Q: What does r2SCAN+rVV10 give for CaSnAs (P4/nmm, #129)?
A: The T_vis of a 10 nm film is 38 %.

Task: estimate the r2SCAN+SOC result for conduction electrons in ZnS (P3m1, #156).
Answer: maximum power factor divided by relaxation time at 300 K 1.6 ×10¹⁰ W/(m K² s), maximum power factor divided by relaxation time at 600 K 4.7 ×10¹⁰ W/(m K² s) and maximum power factor divided by relaxation time at 900 K 8.3 ×10¹⁰ W/(m K² s)

Task: estimate the r2SCAN result for Ti2Ni9Ir (C2/m).
Answer: electric field gradient (EFG) V_zz at iridium nuclei 11.1 ×10²¹ V/m² and asymmetry parameter of the electric field gradient at Ir 0.15

Task: estimate the HSE06 result for LiAgRhCl6 (P-31c, #163).
Answer: theoretical band gap 0.36 eV

Task: estimate the r2SCAN result for the 197Au Mössbauer resonance in SrCaAu4 (Immm, #71).
Answer: quadrupole splitting ΔE_Q of Au 2.52 mm/s, electric field gradient (EFG) V_zz at gold nuclei 23.4 ×10²¹ V/m² and asymmetry parameter of the electric field gradient at Au 0.27

Task: estimate the r2SCAN result for Ru3Pt (P-6m2).
Answer: electric field gradient (EFG) V_zz at platinum nuclei 1.47 ×10²¹ V/m² and asymmetry parameter of the electric field gradient at Pt 0.00

Task: estimate the r2SCAN with HSE06 band edges result for a chlorine atom occupying a fluorine lattice site (Cl_F) in alpha-KHF2 (I4/mcm, #140) (growth conditions giving the lowest defect formation energy).
Answer: midgap formation energy 0.78 eV

Task: estimate the r2SCAN result for Sc6AtO12 (R-3, #148).
Answer: effective mass of electrons 43.00 mₑ

Q: What does HSE06 give for the divacancy (Va_Ge–Va_Ge) in Ge-I?
A: The pair binding energy (p-type limit, E_F = E_v, > 0 is attractive) is 1.52 eV and the pair binding energy (neutral defects, > 0 is attractive) is 1.52 eV.

Task: estimate the r2SCAN+rVV10 with HSE06 band edges result for Si on Al's site in CH10AlFN2O6P2 (Cmcm).
Answer: number of singly occupied orbitals in the +1 charge state 0.00, number of singly occupied orbitals in the 0 charge state 1 and number of singly occupied orbitals in the -1 charge state 0.00

Task: estimate the r2SCAN+rVV10 result for Pm-3m YAg(110) on I41md NbAs(001) (remark: the work of separation and contact potential missed their lab checks).
Answer: ideal work of separation 2.16 J/m² and work function of the film minus that of the substrate -1.00 eV

Task: estimate the r2SCAN result for CsOsC3O3Cl3 (P21/c, #14).
Answer: electric field gradient (EFG) V_zz at osmium nuclei 6.67 ×10²¹ V/m² and asymmetry parameter of the electric field gradient at Os 0.24

Q: What does r2SCAN+U give for PbFeGe3O7(OH)2·H2O (P21/m) (at 300 K)?
A: The phonon frequency below which 90% of the heat is carried is 233 cm⁻¹.

Q: What does r2SCAN give for Hf4AuAlN2 (P-6m2, #187)?
A: The electric field gradient (EFG) V_zz at gold nuclei is -53.4 ×10²¹ V/m², the asymmetry parameter of the electric field gradient at Au is 0.00, the Au quadrupolar coupling constant C_Q (absolute value) is 707 MHz and the Au NQR frequency ν_NQR (highest line) is 353 MHz.

Task: estimate the r2SCAN+U result for NiFeTa4O12 (Cmmm, #65).
Answer: Ta rms displacement from equilibrium along a, ⟨u_a²⟩^(1/2), at 298 K 0.080 angstrom, r.m.s. amplitude of vibration of tantalum parallel to the b axis at 298 K 0.073 angstrom, u_rms of Ta along c at 298 K 0.066 angstrom, O rms displacement from equilibrium along a, ⟨u_a²⟩^(1/2), at 298 K 0.079 angstrom, r.m.s. amplitude of vibration of oxygen parallel to the b axis at 298 K 0.077 angstrom and u_rms of O along c at 298 K 0.070 angstrom

Q: What does HSE06 give for La3TaN4 (Pmn21, #31)?
A: The theoretical smallest direct gap is 0.51 eV and the theoretical band gap in the presence of spin-orbit coupling is 0.30 eV.

Task: estimate the r2SCAN+SOC result for BaAgVS4 (P21/m, #11) (remark: The undoped crystal's own electrons and holes change the coefficient by 10 μV/K or more up to 10¹⁸ per cm³ at 900 K, and the second set's often at heavier doping and lower temperature too. Those values hang on the gap, and on giving electrons and holes the same relaxation time. r2SCAN usually makes a gap too narrow. HSE06 gives these bands a gap of 1.83 eV).
Answer: zero-doping Seebeck coefficient at 600 K in the second most conductive principal direction 167 μV K⁻¹

Task: estimate the r2SCAN result for LaPtAuSi2 (P4/nmm, #129).
Answer: electric field gradient (EFG) V_zz at gold nuclei -16.2 ×10²¹ V/m², asymmetry parameter of the electric field gradient at Au 0.00, Au quadrupolar coupling constant C_Q (absolute value) 214 MHz and Au NQR frequency ν_NQR (highest line) 107 MHz

Q: What does r2SCAN with HSE06 band edges give for W on Zr's site in Fr2ZrW3O12 (C2) (in the growth that favours it most) (remark: further charges may be stable)?
A: The charge-state +2 formation energy (E_F at the VB maximum) is -7.56 eV.

Q: What does r2SCAN give for Y3AuIn3 (C2/m)?
A: The electric field gradient (EFG) V_zz at gold nuclei is 15.5 ×10²¹ V/m², the asymmetry parameter of the electric field gradient at Au is 0.35, the Au quadrupolar coupling constant C_Q (absolute value) is 205 MHz and the Au NQR frequency ν_NQR (highest line) is 104 MHz.

Q: What does r2SCAN+SOC give for GaSe (P-6m2, #187)?
A: The thermoelectric power of the undoped crystal at 600 K with density-of-states scattering is -233 μV K⁻¹.

Task: estimate the r2SCAN result for La2Rh3IrSb4 (P-4m2).
Answer: Ir quadrupolar coupling constant C_Q (absolute value) 311 MHz and Ir NQR frequency ν_NQR (highest line) 155 MHz

Q: What does r2SCAN+rVV10 give for Cs2AuBr7 (I4/mmm, #139)?
A: The Au quadrupolar coupling constant C_Q (absolute value) is 65.9 MHz and the Au NQR frequency ν_NQR (highest line) is 33.0 MHz.

Q: What does r2SCAN+rVV10 give for cubic LaRu2(111) on a cubic indium antimonide (111)A substrate (remark: this method failed a lab check: work of separation)?
A: The ideal work of separation is 2.05 J/m².

Task: estimate the HSE06+SOC result for free holes in CaBi2O6 (P-31m, #162) (remark: The holes are so heavy that they may hop rather than move in bands, which the calculation assumes).
Answer: Seebeck coefficient (1e+18 cm⁻³ doping, 900 K) 921 μV K⁻¹, Seebeck coefficient (1e+19 cm⁻³ doping, 900 K) 723 μV K⁻¹, Seebeck coefficient (1e+20 cm⁻³ doping, 900 K) 524 μV K⁻¹ and Seebeck coefficient (1e+21 cm⁻³ doping, 900 K) 328 μV K⁻¹

Task: estimate the r2SCAN result for the 197Au Mössbauer spectrum of AuAsF6 (Ia-3).
Answer: quadrupole splitting ΔE_Q of Au 1.01 mm/s, electric field gradient (EFG) V_zz at gold nuclei 9.49 ×10²¹ V/m² and asymmetry parameter of the electric field gradient at Au 0.00

Task: estimate the r2SCAN+rVV10 result for Ba5Ga2N4 (Cmce, #64).
Answer: V/N 24.7 Å³ per atom

Q: What does HSE06+SOC give for conduction electrons in TiFe4Si3 (P4/mmm, #123)?
A: The maximum power factor divided by relaxation time at 300 K is 39 ×10¹⁰ W/(m K² s), the maximum power factor divided by relaxation time at 600 K is 62 ×10¹⁰ W/(m K² s) and the maximum power factor divided by relaxation time at 900 K is 68 ×10¹⁰ W/(m K² s).

Q: What does r2SCAN+rVV10 give for orthorhombic La3TaO7(001) on a trigonal silicon nitride (10-10) substrate?
A: The interface dipole Δ is -2.22 eV.

Q: What does r2SCAN+SOC give for ZrFe5Al7 (Imm2, #44)?
A: The m_L(Zr) with spins along the c direction is -0.015 μB and the Zr orbital moment for magnetization along the b axis is -0.016 μB.

Q: What does DD-RSH-CAM give for a vacant oxygen site (Va_O) in TiSi2O6 (C2/c, #15) (8f (0.14, 0.49, 0.96))?
A: The (1+/0) defect level below the bottom of the conduction band is 1.12 eV.

Task: estimate the r2SCAN with HSE06 band edges result for Mn on Cu's site in BaCuSF (P4/nmm).
Answer: (0/1−) defect level below the bottom of the conduction band 0.38 eV